First-principles data

When the Hf PKA in HfO2 (monoclinic baddeleyite structure, axes a < b < c, β = 99°, bonded to 7 O, 192-atom cell at 0 K, kicked along [-0.66 0.46 -1], 10° from pointing at a bonded neighbour, on a line that passes 0.4 Å from the O atom 2.2 Å ahead, one trajectory after a recoil of 61.6 eV) is calculated with r2SCAN molecular dynamics, the kinetic energy of the struck atom (at 1043.43 fs) is 0.04 eV. We ran r2SCAN molecular dynamics on a recoiling Te atom in Sb2Te3 (tetradymite structure, bonded to 3 Sb, 140-atom cell at 0 K, at r2SCAN+rVV10's lattice, kicked along [-1 0.34 0.66 -0.45], 100° from pointing at a bonded neighbour, on a line that passes 1.7 Å from the Te atom 3.5 Å ahead, one trajectory after a recoil of 17.2 eV) and found that its kinetic energy of the struck atom (at 881.63 fs) is 0.12 eV. When a recoiling As atom in InGaAs2 (CuAu-ordered zinc blende structure, bonded to 2 Ga and 2 In, 144-atom cell at 0 K, kicked along [-1 0.25 0.08], 41° from pointing at a bonded neighbour, on a line that passes 1.6 Å from the Ga atom 1.9 Å ahead, one trajectory after a recoil of 17.2 eV) is calculated with r2SCAN molecular dynamics, the kinetic energy of the struck atom (at 60.73 fs) is 5.25 eV, the kinetic energy of the struck atom (at 88.75 fs) is 2.07 eV, the kinetic energy of the struck atom (at 135.74 fs) is 0.24 eV, the kinetic energy of the struck atom (at 203.97 fs) is 0.37 eV, the kinetic energy of the struck atom (at 305.68 fs) is 0.28 eV and the kinetic energy of the struck atom (at 452.74 fs) is 0.23 eV.